## gas-phase dissociation ZnMe(NC4H8) → ZnMe + NC4H8, ligand: pyrrolidino
CCSD(T)//ωB97X-D3(BJ) results
remark: not checked against measurements
dissociation energy at 0 K: 3.19 eV

## gas-phase dissociation YPhCl2 → YCl2 + Ph
r2SCAN-D4//ωB97X-D3(BJ) results
remark: not checked against measurements
dissociation energy at 0 K: 3.26 eV